Computed values

| Compound | Case | Functional | Remark | Contribution of hafnium 6s atomic orbitals to the molecular orbital that loses an electron on vertical ionization [%] | Contribution of hafnium 5d atomic orbitals to the molecular orbital that loses an electron on vertical ionization [%] | Residual weight of the vertically ionized orbital after projecting out the occupied free-atom shells [%] | r_rms of the orbital vacated on vertical ionisation [angstrom] |
|---|---|---|---|---|---|---|---|
| gaseous HfCl(NH2) | name: amidochlorohafnium | ωB97M-V//ωB97X-D3(BJ) | the spin-orbit correction may lower a closed shell slightly too much | 62 | 31 | 5 | 1.8 |